## GeTaO3 [C2]
GGA-PBEsol results
calculated bandgap energy: 0.00 eV